Calculated properties

When Al2GaScS6 in C2/c is calculated with r²SCAN, the electric field gradient Vzz at Sc is 1.05 ×10²¹ V/m², the scandium electric field gradient (EFG) asymmetry parameter is 0.73, the unsigned quadrupole coupling constant (QCC) of Sc is 5.56 MHz, the highest Sc NQR frequency is 1.12 MHz, the electric field gradient Vzz at Ga is -7.77 ×10²¹ V/m² and the gallium electric field gradient (EFG) asymmetry parameter is 0.24.